Computed values

As measured, undoped ZrSiO4 (body-centred tetragonal, I41/amd) has a band gap of 6.5 eV (approximate experimental value). According to HSE06, a gallium-on-zirconium substitution in zircon (ZrSiO4) (sublattice concentration 1/6) has a calculated largest gap near EF of 5.289 eV, a calculated E_gap (HOMO-LUMO) of 0.000 eV, a total spin magnetic moment of the cell of 0.999 μB and a maximum site-projected spin moment of 0.103 μB. At the M05 level, an antimony-on-scandium substitution in thortveitite (scandium pyrosilicate) (space group No. 12) (25% Sb-doped) shows a calculated largest gap near EF of 5.260 eV and a calculated E_gap (HOMO-LUMO) of 5.260 eV.